Calculated properties

formula  symmetry  system  functional  remark  surface formation energy [J m⁻²]
orthorhombic TaW(010) surface  Cmmm  18.5 Å film  RPBE  doubtful: it includes the strain energy of another functional's geometry  2.6